DFT results

LAK on r²SCAN geometries gives an O atom (bonded to 3 In and 1 Ga; 2.49 Å from the defect) at interstitial H (charge -1; as H on metal; nearest metals Zn at 1.6 Å, In at 1.8 Å, In at 3.0 Å, Ga at 3.2 Å and In at 3.2 Å) in amorphous In-Ga-Zn oxide (In:Ga:Zn = 4:1:1) (remark: such values missed their lab check; a learned potential made the glass; usually not the lowest form at this charge) a ¹⁷O quadrupole coupling constant (C_Q) of 2.37 MHz.
harmonic transition-state theory on rev-vdW-DF2 predicts that the reaction H2O* → OH* + H* on Si-terminated tetragonal MoSi2(112) precovered with 12.1 O per nm² (1.24 nm² cell) (remark: this method missed its lab check on clean surfaces' barriers; the surface itself rearranges; the layer rearranges into a higher form than its reference, and a lower one may exist; the layer has a lower arrangement that the search missed; may include a further rebuilding of the surface) has a log10 of the backward rate constant in site⁻¹ s⁻¹ at 300 °C and unit coverages of -0.7.
transition-state theory on RPBE with PBEsol's prefactor predicts that a Ru monomer at a triangular-microfacet B step of Ru(0001) with every third edge atom replaced by Mg (remark: the same calculation in r2SCAN+rVV10 missed its lab check on barriers; the adatom is metastable, as it's lower once it enters or rearranges the surface; functionals disagree on its spin; the added element's arrangement is assumed; the prefactor is assumed, and may be tenfold off) has a frequency per pathway of exchange descent at the step edge at 25 °C of 2900 s⁻¹, a frequency per pathway of exchange descent at the step edge at 100 °C of 190000 s⁻¹, a frequency per pathway of exchange descent at the step edge at 250 °C of 2.3e+07 s⁻¹ and a frequency per pathway of exchange descent at the step edge at 400 °C of 3.2e+08 s⁻¹.
r²SCAN+rVV10 gives a free-standing (001) slab of polar orthorhombic (Pca21) ZrO2 with 12 cation layers (Ps along c, 1×2 surface mesh, O²⁻ added to and removed from the positive and negative faces respectively, 1 each per 53 Å² cell) (remark: not checked against measurements) a relative change in interlayer spacing from the bulk value for cation layers 1 and 2 (layer 1 at the positive face of the polarisation) of 1.2 %, a relative change in interlayer spacing from the bulk value for cation layers 2 and 3 (layer 1 at the positive face of the polarisation) of -1.2 %, a relative change in interlayer spacing from the bulk value for cation layers 3 and 4 (layer 1 at the positive face of the polarisation) of -1.2 %, a relative change in interlayer spacing from the bulk value for cation layers 4 and 5 (layer 1 at the positive face of the polarisation) of -0.2 %, a relative change in interlayer spacing from the bulk value for cation layers 5 and 6 (layer 1 at the positive face of the polarisation) of -0.2 % and a relative change in interlayer spacing from the bulk value for cation layers 6 and 7 (layer 1 at the positive face of the polarisation) of -0.1 %.
PBEsol on HSE06 geometries predicts that an As_Hf center in monoclinic hafnium dioxide (charge -2, spin 1/2, about C1 symmetry, nucleus: O with 3 Hf at 2.05 to 2.14 Å, 2.37 Å from the atom with the most spin) (remark: this charge is never the stable one) has a ¹⁷O isotropic hyperfine coupling constant of -24.1 MHz, an anisotropic part b of the ¹⁷O hyperfine interaction (A∥ = a_iso + 2b) of -4.96 MHz, an eQV_zz/h at the ¹⁷O nucleus of 0.53 MHz and a ∫(ρ↑ − ρ↓) dV over the atom's Voronoi cell of 0.046 electrons.
scalar-relativistic MP2 predicts that an isolated Ba⁰–W⁰ atom pair (zero of energy at infinitely separated atoms, lowest electronic state obtained) (remark: not checked against measurements) has an interaction energy at a separation of 0.4 Å of 8696.7 eV, an interaction energy at a separation of 0.8 Å of 810.2 eV, an interaction energy at a separation of 0.9 Å of 501.3 eV, an interaction energy at a separation of 1 Å of 318.0 eV and an interaction energy at a separation of 1.1 Å of 204.4 eV.
PBEsol gives the band of the Si-O stretch of OH bonded to Si (the lower in wavenumber of 2 such; one mode per cell) at the reacting site after the step O-SiH3* + H2O → O-SiH2(OH)* + H2 (earlier: SiH3(NiPr2) binds at O-H and loses NiPr2 as HNiPr2) on α-cristobalite SiO2(101) slab bearing 4.9 single silanols (≡Si-OH) per square nanometer of surface (supercell cross-section 1.6 nm²) (remark: not checked against measurements; the product may have lower forms) an out-of-plane IR intensity per cell of 9.1 km/mol.
ωB97M-V//r²SCAN+rVV10 predicts that the etch step (*Ge)2(*SiH)GeH + HCl(g) → (*Ge)2(*SiH)GeCl + H2(g) (HCl replacing H) on Si0.5Ge0.5(100)-(2×1) with one H per dimer atom (1.22 nm^2 surface supercell) (remark: not checked against measurements; one random arrangement of the alloy) has a reactant adsorption energy before reaction (negative means binding) of -0.21 eV, a net reaction energy including product desorption, relative to the separated reactants of -0.62 eV, a ΔE_rxn (separated reactants → adsorbed products, before desorption) of -0.68 eV and a product desorption energy of 0.06 eV.
ωB97M-V//ωB97X-D3(BJ) predicts that the reactant complex of the gas-phase oxidative addition Mo(CO)5 + H2O → MoH(OH)(CO)5 (singlet) (remark: not checked against measurements) has an enthalpy at 298 K with respect to the infinitely separated reactants of -74.7 kJ mol⁻¹.
r²SCAN+rVV10//rev-vdW-DF2 predicts that the reaction Al(acac)* → Al* + acac* on Al/Co-terminated CoAl(110) (acac: acetylacetonate) (remark: this method puts whole depositions too far uphill; the slab's lower magnetic state isn't used) has a reaction energy E_rxn, non-interacting separate adsorbates of 0.79 eV.
r2SCAN predicts that an O atom (bonded to 3 In and 1 Zn; 3.07 Å from the defect) at interstitial H (charge -1; as H on metal; nearest metals Zn at 1.7 Å, In at 2.0 Å, In at 2.8 Å, In at 3.0 Å and Zn at 3.1 Å) in amorphous oxide with a metal composition of In:Ga:Zn = 5:1:6 (remark: such values missed their lab check; a learned potential made the glass; usually not the lowest form at this charge) has a ¹⁷O quadrupole coupling constant (C_Q) of 1.37 MHz and a η (EFG) of 0.38.
HSE06 predicts that wurtzite GaN with Zn on 2.08% of the cation sites and O on 2.08% of the anion sites (stress-free, one quasi-random Ga47ZnN47O cell, single domain) (remark: not checked against measurements) has a 33 component of the piezoelectric stress tensor e of 0.78 C/m2, a 31 component of the piezoelectric stress tensor e of -0.41 C/m2, a 15 component of the piezoelectric stress tensor e of -0.29 C/m2 and an e31,f of -0.60 C/m2.
TASK on r²SCAN+rVV10 geometries gives a shorted capacitor of polar (Pca21) Hf0.5Zr0.5O2 (001) between W(110) electrodes (8 cation planes thick, ordered alloy, bcc W strained to fit the film, abrupt single-domain model, polarization counted from cubic fluorite, with 1/2 N added for each outermost cation at its top interface, polarized toward the top interface) (remark: not checked against measurements) an electric field in the film perpendicular to the interfaces (positive in the polarisation direction) of 1.6 MV/cm.
rev-vdW-DF2 gives Pd on Pt's site in free-standing monolayer 1T-PtSe2 (remark: not checked against measurements) a formation energy when neutral (from fcc Pd and fcc Pt) of 0.39 eV.
ωB97M-V//ωB97X-D3(BJ) gives gaseous SiMe(NC4H8) (name: methyl(pyrrolidino)silicon) a Si(3p) character of the hole left by vertical ionisation of 46 %, a Si(3s) character of the hole left by vertical ionisation of 28 %, a C(2p) character of the hole left by vertical ionisation of 15 %, a H(1s) character of the hole left by vertical ionisation of 4 % and an RMS radius of the orbital vacated by vertical ionization of 1.7 Å.
PBE0-D3(BJ)/SMD//B3LYP-D4 with no outer waters gives the half-cell reaction [VOF2(HF)(H2O)2]⁺ + H⁺ + e⁻ → [VF3(H2O)3]⁺ in water (remark: the same calculation in ωB97M-V/SMD missed its lab check; the method's mean absolute error on like measurements is 0.38 V) an E⁰ vs. standard hydrogen electrode of 1.53 V.